r²SCAN predicts that triclinic ordered Sn₀.₇₅Si₀.₂₅ (P1, triclinic) (remark: doubtful: it includes the strain energy of another functional's geometry) has a ΔE_mix vs. R3̄ Si and R3̄ Sn of 78.44 meV atom⁻¹.